MACE-MPA-0 (machine-learned potential) run on AlCuSTe (P1) finished: transverse elastic wave velocity in the polycrystal = 2.159 km/s, elastic-constant Debye temperature T_D = 252.2 K